Simulation summary

compound	symmetry	system	functional	remark	result
gas-phase ion-pair formation e⁻ + BBr3(SMe2) → BBr2(SMe2)⁺ + Br⁻ + e⁻	-	-	ωB97M-V//ωB97X-D3(BJ)	not checked against measurements	thermochemical threshold energy at 0 K 6.29 eV
O vacancy with added 2 F near the interface of SiO2 on the polar faces of 4H-SiC	-	d = 0.9 Å into a-SiO₂ from interface 1, 4H-SiC(0001) Si face / a-SiO₂	HSE	one site in one model; shallow levels aren't counted	stable charge across the gap of 4H-SiC 0.00 e
HCHO(ads) on clean Cu(111)	-	molecular adsorption, coverage 1.14 nm⁻²	rev-vdW-DF2	the same calculation in r2SCAN+rVV10 missed its lab check	adsorption energy (negative if bound) -0.30 eV
silicon vacancy on the Hf/Si-terminated (001) face of HfSi in the FeB structure	-	lowest-energy termination, no surface reconstruction	RPBE	the same calculation in r2SCAN missed its lab check on pure metals' adatoms; this ideal face wouldn't be stable in equilibrium	migration barrier (along [010]) 2.12 eV; activation energy of diffusion, formation plus migration (along [010], stoichiometric crystal at 300 °C) 3.60 eV; migration barrier (across [010]) 2.66 eV; activation energy of diffusion, formation plus migration (across [010], stoichiometric crystal at 300 °C) 4.14 eV
ion-pair production in the gas phase (e + InFBr₂ → InFBr⁺ + Br⁻ + e)	-	-	ωB97M-V//ωB97X-D3(BJ)	not checked against measurements	thermochemical threshold energy at 0 K 8.16 eV
cubic GaAs (gallium arsenide)	F-43m, #216	Y substituting for Ga at the (111) coherent twin boundary, rotational twin, charge state 0	r2SCAN (VASP)	-	Bader charge of Y (on the site nearest the fault plane) 1.8 e; shortest Y-As distance (on the site nearest the fault plane) 2.711 Å; displacement of Y off its site (on the site nearest the fault plane) 0.03 Å; Bader charge of Y (far from the fault) 1.8 e; shortest Y-As distance (far from the fault) 2.715 Å; displacement of Y off its site (far from the fault) 0.02 Å
clean (0001) facet of Co	-	reaction Ru(tmm)(CO)3 → C7H5O3Ru* + H* (by C-H scission; Ru(tmm)(CO)3 = tricarbonyl(trimethylenemethane)ruthenium) at a full inhibitor layer of 3-hexyne (bound by hexyne → C6H9* + ½ H2; 3.4 per nm²), cell footprint 1.47 nm²	optB88-vdW//r2SCAN+rVV10	not checked against measurements; the top may be a constrained point on the way into the layer	transition-state energy (relative to the separated reactants) 1.86 eV; shift of the transition-state energy by the inhibitor (inhibited less uninhibited surface, each at its best site) 3.83 eV
a-InGaZnO₄ (low density, 4.75 g/cc)	-	O atom (bonded to 1 In and 3 Ga; 3.66 Å from the defect) at an O vacancy (charge 0; the missing O was bonded to 1 In, 1 Ga and 2 Zn; nearest metals Zn at 2.1 Å, Ga at 2.2 Å, In at 2.3 Å, Zn at 2.4 Å and Zn at 3.0 Å)	r²SCAN	such values missed their lab check; a learned potential made the glass	quadrupole coupling C_Q of ¹⁷O 4.93 MHz; field-gradient asymmetry η 0.02